Computed values

Al9CaSr2 in R-3m, Ba(Sr), sublattice concentration 1/8 by DFT (PBEsol) => substitution energy 0.16 eV
AlFe5Si4(101) surface in P4/mmm, t_film = 5.4 Å by PET-OMat-S (machine-learned potential) => surface energy 2.67 J/m²
rutile SnO2 in P42/mnm, Au substituting for Sn, 1 in 8 by DD-r2SCANH (remark: doubtful: the run may have ended in a false, metastable or unconverged electronic or spin state) => computed widest gap near the Fermi level 1.509 eV, computed gap between filled and empty levels 0.000 eV, net spin moment of the cell 0.000 μB, largest spin moment on one atom 0.000 μB; vs experimental value: undoped SnO2 (P42/mnm): band gap = 3.47 eV (298 K)
Fe13Ge3 in Pm-3m, Cu substituting for Ge, 1 in 6 by MACE-MPA-0 (machine-learned potential) => substitution energy 1.14 eV